Calculated properties

formula & case & method & remark & result \\
\hline
added Pd atom in a-Ti$_{42}$Si$_8$N$_{50}$ & geometry-optimized from the largest cavities, site average & r²SCAN & this method missed its lab check; a learned potential made the glass; the glass settled further at some sites; single hops understate the barrier to diffusion & lowest single-hop migration barrier 1.59 eV \\
added Nb atom in a-TaB$_2$ & geometry-optimized from the largest cavities, site average & RPBE on r2SCAN geometries & the same calculation in r2SCAN missed its lab check; a learned potential made the glass; other atoms move most in some hops; single hops understate the barrier to diffusion & lowest single-hop migration barrier 2.97 eV; transition-state solution energy for the easiest hop, relative to bulk niobium 2.69 eV \\
added Ge atom in a-TiB$_2$ & geometry-optimized from the largest cavities, site average & RPBE on r2SCAN geometries & the same calculation in r2SCAN missed its lab check; a learned potential made the glass; other atoms move most in some hops; the glass settled further at some sites; some hops end in hardly any well; some hops don't start from their lowest state; single hops understate the barrier to diffusion & lowest single-hop migration barrier 1.78 eV \\
added Zn atom in a-Ni$_{60}$Nb$_{40}$ & geometry-optimized from the largest cavities, site average & RPBE on r2SCAN geometries & the same calculation in r2SCAN missed its lab check; a learned potential made the glass; single hops understate the barrier to diffusion & lowest single-hop migration barrier 1.16 eV \\
an extra Hf atom in amorphous TiN & relaxed from the largest voids, mean over sites & PBEsol on r2SCAN geometries & the same calculation in r2SCAN missed its lab check; a learned potential made the glass; single hops understate the barrier to diffusion & lowest single-hop migration barrier 1.60 eV \\
added B atom in a-W$_{39}$Si$_{23}$N$_{38}$ & geometry-optimized from the largest cavities, site average & PBEsol on r2SCAN geometries & the same calculation in r2SCAN missed its lab check; a learned potential made the glass; some hops end in hardly any well; single hops understate the barrier to diffusion & lowest single-hop migration barrier 1.05 eV; transition-state solution energy for the easiest hop, relative to bulk boron 0.89 eV \\
an extra Mg atom in amorphous Pd80Si20 & relaxed from the largest voids, mean over sites & PBEsol on r2SCAN geometries & the same calculation in r2SCAN missed its lab check; a learned potential made the glass; other atoms move most in some hops; single hops understate the barrier to diffusion & lowest single-hop migration barrier 1.00 eV \\
added Sn atom in a-Ru$_{72}$B$_{28}$ & geometry-optimized from the largest cavities, site average & RPBE on r2SCAN geometries & the same calculation in r2SCAN missed its lab check; a learned potential made the glass; other atoms move most in some hops; single hops understate the barrier to diffusion & lowest single-hop migration barrier 2.13 eV \\
an extra Y atom in amorphous Ni50Zr50 & relaxed from the largest voids, mean over sites & RPBE on r2SCAN geometries & the same calculation in r2SCAN missed its lab check; a learned potential made the glass; single hops understate the barrier to diffusion & lowest single-hop migration barrier 1.32 eV \\
added Ag atom in a-TiB$_2$ & geometry-optimized from the largest cavities, site average & RPBE on r2SCAN geometries & the same calculation in r2SCAN missed its lab check; a learned potential made the glass; the glass settled further at some sites; other atoms move most in some hops; single hops understate the barrier to diffusion & lowest single-hop migration barrier 2.69 eV; transition-state solution energy for the easiest hop, relative to bulk silver 4.01 eV \\
an extra Ta atom in amorphous Zr41Si11N48 & relaxed from the largest voids, mean over sites & RPBE on r2SCAN geometries & the same calculation in r2SCAN missed its lab check; a learned potential made the glass; other atoms move most in some hops; some hops don't start from their lowest state; the glass settled further at some sites; single hops understate the barrier to diffusion & lowest single-hop migration barrier 1.23 eV; transition-state solution energy for the easiest hop, relative to bulk tantalum 1.82 eV \\
added In atom in a-Ta$_{39}$Al$_{14}$N$_{47}$ & geometry-optimized from the largest cavities, site average & RPBE on r2SCAN geometries & the same calculation in r2SCAN missed its lab check; a learned potential made the glass; other atoms move most in some hops; single hops understate the barrier to diffusion & lowest single-hop migration barrier 1.71 eV; transition-state solution energy for the easiest hop, relative to bulk indium 4.63 eV \\
added Ta atom in a-Ru$_{70}$Ta$_{30}$ & geometry-optimized from the largest cavities, site average & r²SCAN & this method missed its lab check; a learned potential made the glass; other atoms move most in some hops; single hops understate the barrier to diffusion & lowest single-hop migration barrier 1.89 eV \\
added Pt atom in a-Pd$_{80}$Si$_{20}$ & geometry-optimized from the largest cavities, site average & r²SCAN & this method missed its lab check; a learned potential made the glass; some hops end in hardly any well; single hops understate the barrier to diffusion & lowest single-hop migration barrier 0.88 eV \\
added Y atom in a-Ti$_{47}$N$_{33}$O$_{20}$ & geometry-optimized from the largest cavities, site average & r²SCAN & this method missed its lab check; a learned potential made the glass; other atoms move most in some hops; single hops understate the barrier to diffusion & lowest single-hop migration barrier 1.93 eV; transition-state solution energy for the easiest hop, relative to bulk yttrium 0.63 eV \\
added Li atom in a-WSi$_2$ & geometry-optimized from the largest cavities, site average & r²SCAN & this method missed its lab check; a learned potential made the glass; single hops understate the barrier to diffusion & lowest single-hop migration barrier 1.15 eV; transition-state solution energy for the easiest hop, relative to bulk lithium 0.70 eV \\
added Si atom in a-Ta$_{40}$W$_{35}$Si$_{25}$ & geometry-optimized from the largest cavities, site average & PBEsol on r2SCAN geometries & the same calculation in r2SCAN missed its lab check; a learned potential made the glass; the glass settled further at some sites; single hops understate the barrier to diffusion & lowest single-hop migration barrier 1.08 eV; transition-state solution energy for the easiest hop, relative to bulk silicon 0.95 eV \\
added V atom in a-Ti$_{47}$N$_{33}$O$_{20}$ & geometry-optimized from the largest cavities, site average & PBEsol on r2SCAN geometries & the same calculation in r2SCAN missed its lab check; a learned potential made the glass; single hops understate the barrier to diffusion & lowest single-hop migration barrier 1.18 eV \\
an extra Sb atom in amorphous Ti38B25N37 & relaxed from the largest voids, mean over sites & RPBE on r2SCAN geometries & the same calculation in r2SCAN missed its lab check; a learned potential made the glass; some hops don't start from their lowest state; single hops understate the barrier to diffusion & lowest single-hop migration barrier 1.45 eV; transition-state solution energy for the easiest hop, relative to bulk antimony 3.71 eV \\
added Re atom in a-TaC & geometry-optimized from the largest cavities, site average & PBEsol on r2SCAN geometries & the same calculation in r2SCAN missed its lab check; a learned potential made the glass; the glass settled further at some sites; other atoms move most in some hops; single hops understate the barrier to diffusion & lowest single-hop migration barrier 1.48 eV \\
added Ge atom in a-TiSi & geometry-optimized from the largest cavities, site average & PBEsol on r2SCAN geometries & the same calculation in r2SCAN missed its lab check; a learned potential made the glass; single hops understate the barrier to diffusion & lowest single-hop migration barrier 1.21 eV; transition-state solution energy for the easiest hop, relative to bulk germanium 1.58 eV \\
added Sn atom in a-Mo$_2$C & geometry-optimized from the largest cavities, site average & RPBE on r2SCAN geometries & the same calculation in r2SCAN missed its lab check; a learned potential made the glass; single hops understate the barrier to diffusion & lowest single-hop migration barrier 1.88 eV; transition-state solution energy for the easiest hop, relative to bulk tin 4.13 eV \\
added Pd atom in a-WSi$_2$ & geometry-optimized from the largest cavities, site average & r²SCAN & this method missed its lab check; a learned potential made the glass; other atoms move most in some hops; single hops understate the barrier to diffusion & lowest single-hop migration barrier 0.89 eV; transition-state solution energy for the easiest hop, relative to bulk palladium -0.09 eV \\
an extra Sn atom in amorphous Pd80Si20 & relaxed from the largest voids, mean over sites & RPBE on r2SCAN geometries & the same calculation in r2SCAN missed its lab check; a learned potential made the glass; single hops understate the barrier to diffusion & lowest single-hop migration barrier 0.93 eV \\